Simulation summary

When a surface O atom (bonded to Si, and to B of the adsorbate; 0.3 Å below the adsorbate-free surface's top heavy atom) beside the adsorbed product of the step O-H* + B2H6 → O-B2H5* + H2 on α-cristobalite SiO2(101) with 4.9 single silanols per nm² (coverage 0.61 per nm²) is calculated with r²SCAN ΔSCF on r²SCAN+rVV10 geometries (remark: its lab check passed, but had no case like this; the product may have lower forms), the oxygen 1s ionisation energy referred to the adsorbate-free surface's vacuum level after calibration against a single measured line is 538.14 eV, the O 1s binding energy shift relative to the substrate peak is 0.17 eV, the initial-state term of ΔE_B(O 1s) relative to the substrate line is 0.14 eV and the final-state relaxation term in BE(O 1s) − BE(substrate O 1s) is 0.03 eV.

We ran r²SCAN ΔSCF on r²SCAN+rVV10 geometries on a surface O atom (bonded to 2 Hf, and to C of the adsorbate; 0.7 Å below the adsorbate-free surface's top heavy atom) beside intact adsorbed W(CO)6 on HfO2(-111) (monoclinic, hydroxylated, 2.3 terminal OH nm⁻² + 2.3 bridging OH nm⁻²) (surface coverage 0.76 nm⁻²) (remark: its lab check passed, but had no case like this; a bond of the surface opens) and found that its oxygen 1s ionisation energy referred to the adsorbate-free surface's vacuum level after calibration against a single measured line is 536.71 eV, its O 1s binding energy shift relative to the substrate peak is 1.51 eV, its initial-state term of ΔE_B(O 1s) relative to the substrate line is 1.04 eV and its final-state relaxation term in BE(O 1s) − BE(substrate O 1s) is 0.47 eV.

When a surface O atom (bonded to H and Al, and to Si of the adsorbate; 0.5 Å below the adsorbate-free surface's top heavy atom) beside intact adsorbed SiBr4 on amorphous Al2O3 bearing 7.2 OH groups per square nanometer (surface coverage 0.90 nm⁻²) is calculated with HSE06 ΔSCF on r²SCAN+rVV10 geometries (remark: its lab check passed, but had no case like this; one small patch, and a learned potential made the glass; the surface is metastable, as it has a lower form; at best metastable, as a reacted form is lower), the oxygen 1s ionisation energy referred to the adsorbate-free surface's vacuum level after calibration against a single measured line is 538.30 eV and the O 1s binding energy shift relative to the substrate peak is 2.30 eV.